DFT results

We ran LDA on Sc3AsTe2 (R-3m) and found that its spin-fluctuation repulsion parameter μₛ is 0.22.